Calculated properties

HISS run on carbon substituting for oxygen near the interface of amorphous SiO2 on amorphous InGaZnO4, at a depth of 5.4 Å in amorphous InGaZnO4 from interface 1 (remark: one site in one model; the glass itself may hold the carrier; includes a wider rearrangement of the stack; an unsure charge correction; its depth differs with its charge; the same calculation in HSE06 missed its lab check) finished: (+4/+2) charge transition level above the VBM of amorphous InGaZnO4 = 3.42 eV